Calculated properties

crystal  space group  theory  remark  formation energy from the elements [eV per atom]
VSnGe  #151  DFT-PBEsol  -  -0.05
Ga2AlSbSe3  #8  LAK  doubtful: it includes the strain energy of another functional's geometry  -0.61